When the complex formed by a Si dopant on a Zr site and a Nb dopant on a Zr site in monoclinic ZrO$_{2}$ [P2$_{1}$/c] (charge 0, spin 1/2, about C1 symmetry, nucleus: Nb with 7 O at 2.00 to 2.51 Å, part of the defect and with the most spin) is calculated with PBEsol on HSE06 geometries (remark: not checked against measurements), the ⁹³Nb quadrupolar coupling constant (C$_{Q}$) is 90.3 MHz.